Formula	Case	Theory	Remark	Reverse barrier referenced to the products adsorbed separately [eV]
NH₃(ads) → NH₂(ads) + H(ads) on Mo(110) at a CO precoverage of 12.5 nm⁻²	slab area 1.12 × 10⁻¹⁴ cm² per cell	rev-vdW-DF2	this method missed its lab check on clean surfaces' barriers; the products may have a lower form, or attract	0.87
dissociation of adsorbed HCl into adsorbed Cl and H on Rh(111) with 6.0 preadsorbed N atoms per nm²	slab area 1.01 × 10⁻¹⁴ cm² per cell	rev-vdW-DF2	this method missed its lab check on clean surfaces' barriers; the layer rearranges into a lower form than its reference; the layer has a lower arrangement that the search missed	0.69
the reaction CH3OH* → CH2OH* + H* on Ru(10-15) precovered with 1.8 PhEt per nm²	1.69 nm² cell, PhEt: ethylbenzene	RPBE//rev-vdW-DF2	-	1.05